First-principles data

[a collision-limit estimate on PBE0-D3(BJ)] gas-phase reaction TaF3Cl2 → TaF2Cl2 + F (remark: not checked against measurements): log10 k∞ (s⁻¹), upper bound, 200 °C = -41.8, log10 k∞ (s⁻¹), upper bound, 300 °C = -31.4, log10 k∞ (s⁻¹), upper bound, 400 °C = -24.2
[a collision-limit estimate on ωB97M-V//PBE0-D3(BJ)] gas-phase reaction BCl(NMe2)2 → BCl(NMe2) + NMe2 (remark: not checked against measurements): log10 k∞ (s⁻¹), upper bound, 200 °C = -31.8, log10 k∞ (s⁻¹), upper bound, 300 °C = -22.7, log10 k∞ (s⁻¹), upper bound, 400 °C = -16.3
[a collision-limit estimate on ωB97M(2)//PBE0-D3(BJ)] gas-phase reaction Ge(iPr-fmd)2 → Ge(iPr-fmd) + iPr-fmd, iPr-fmd: N,N'-diisopropylformamidinato (remark: not checked against measurements): log10 k∞ (s⁻¹), upper bound, 200 °C = -12.7, log10 k∞ (s⁻¹), upper bound, 300 °C = -6.6, log10 k∞ (s⁻¹), upper bound, 400 °C = -2.4
[a collision-limit estimate on CCSD(T)//PBE0-D3(BJ)] gas-phase reaction Hf(NMe2)3(OMe) → Hf(NMe2)3 + OMe (remark: not checked against measurements): log10 k∞ (s⁻¹), upper bound, 200 °C = -38.2, log10 k∞ (s⁻¹), upper bound, 300 °C = -28.3, log10 k∞ (s⁻¹), upper bound, 400 °C = -21.3
[a collision-limit estimate on r2SCAN-D4//PBE0-D3(BJ)] gas-phase reaction AsH2Cl → AsH2 + Cl (remark: not checked against measurements): log10 k∞ (s⁻¹), upper bound, 200 °C = -17.5, log10 k∞ (s⁻¹), upper bound, 300 °C = -11.6, log10 k∞ (s⁻¹), upper bound, 400 °C = -7.5
[a collision-limit estimate on CCSD(T)//PBE0-D3(BJ)] gas-phase reaction Al(OtBu)3 → Al(OtBu)2 + OtBu (remark: not checked against measurements): log10 k∞ (s⁻¹), upper bound, 200 °C = -33.9, log10 k∞ (s⁻¹), upper bound, 300 °C = -24.2, log10 k∞ (s⁻¹), upper bound, 400 °C = -17.4
[a collision-limit estimate on CCSD(T)//PBE0-D3(BJ)] gas-phase reaction AlMeCl2(C2H4) → AlMeCl2 + C2H4 (remark: not checked against measurements; at the collision or kT/h limit): log10 k∞ (s⁻¹), upper bound, 300 °C = 13.1
[a collision-limit estimate on ωB97M-V//PBE0-D3(BJ)] gas-phase reaction MgFCl → MgCl + F (remark: not checked against measurements): log10 k∞ (s⁻¹), upper bound, 200 °C = -47.4, log10 k∞ (s⁻¹), upper bound, 300 °C = -36.2, log10 k∞ (s⁻¹), upper bound, 400 °C = -28.4
[a collision-limit estimate on ωB97M-V//PBE0-D3(BJ)] gas-phase reaction BiMe2(tBu) → BiMe2 + tBu (remark: not checked against measurements): log10 k∞ (s⁻¹), upper bound, 200 °C = 0.1, log10 k∞ (s⁻¹), upper bound, 300 °C = 3.5, log10 k∞ (s⁻¹), upper bound, 400 °C = 5.9
[a collision-limit estimate on CCSD(T)//PBE0-D3(BJ)] gas-phase reaction GeMe3(acac) → GeMe3 + acac, acac: acetylacetonato (remark: not checked against measurements): log10 k∞ (s⁻¹), upper bound, 200 °C = -16.2, log10 k∞ (s⁻¹), upper bound, 300 °C = -9.9, log10 k∞ (s⁻¹), upper bound, 400 °C = -5.4
[a collision-limit estimate on PBE0-D3(BJ)] gas-phase reaction MoCl5(OMe) → MoCl5 + OMe (remark: not checked against measurements): log10 k∞ (s⁻¹), upper bound, 200 °C = -0.4, log10 k∞ (s⁻¹), upper bound, 300 °C = 3.0, log10 k∞ (s⁻¹), upper bound, 400 °C = 5.3
[a collision-limit estimate on ωB97M-V//PBE0-D3(BJ)] gas-phase reaction S(NMe2) → S + NMe2 (remark: not checked against measurements): log10 k∞ (s⁻¹), upper bound, 200 °C = -18.5, log10 k∞ (s⁻¹), upper bound, 300 °C = -12.3, log10 k∞ (s⁻¹), upper bound, 400 °C = -7.9
[a collision-limit estimate on ωB97M(2)//PBE0-D3(BJ)] gas-phase reaction SiCl2(OiPr)2 → SiCl2(OiPr) + OiPr (remark: not checked against measurements): log10 k∞ (s⁻¹), upper bound, 200 °C = -35.7, log10 k∞ (s⁻¹), upper bound, 300 °C = -25.8, log10 k∞ (s⁻¹), upper bound, 400 °C = -18.8
[a collision-limit estimate on PBE0-D3(BJ)] the gas-phase reaction Zr(CF3)(NMe2)3 → Zr(NMe2)3 + CF3 (remark: not checked against measurements): log10 k∞ (s⁻¹), upper bound, 200 °C = -15.8, log10 k∞ (s⁻¹), upper bound, 300 °C = -9.7, log10 k∞ (s⁻¹), upper bound, 400 °C = -5.4
[a collision-limit estimate on ωB97M-V//PBE0-D3(BJ)] gas-phase reaction CuCp(NMe3) → CuCp + NMe3 (remark: not checked against measurements; unsure, as CCSD(T) disagrees): log10 k∞ (s⁻¹), upper bound, 200 °C = 1.1, log10 k∞ (s⁻¹), upper bound, 300 °C = 3.9, log10 k∞ (s⁻¹), upper bound, 400 °C = 5.9
[a collision-limit estimate on PBE0-D3(BJ)] the gas-phase reaction In(iPr)3 → In(iPr)2 + iPr (remark: not checked against measurements): log10 k∞ (s⁻¹), upper bound, 200 °C = -2.7, log10 k∞ (s⁻¹), upper bound, 300 °C = 1.2, log10 k∞ (s⁻¹), upper bound, 400 °C = 3.9